Formula, Symmetry, Theory, Theoretical density [g/cc], Energy relative to competing phases [meV atom⁻¹], E_coh [eV atom⁻¹]
K3VO4, I-42m, r2SCAN, 2.40, 71, 4.62
Zn4TeBr6, F-43m, r2SCAN, 3.73, 7, 2.42